With MACE-MPA-0 (machine-learned potential), we obtain for Sc5Zr3Mg6 [Amm2] (ordering with Amm2 symmetry, 25% of pairs unlike) an energy difference ΔE with respect to the Amm2 arrangement having 62% dissimilar-atom pairs of 3.960 meV atom⁻¹.
Calculations on NiRh5Ir4 [P4/mmm] (uniaxial strain ε = -1.5% along [001]) with r2SCAN meta-GGA yield an average volume per atom of 13.6 Å³ per atom.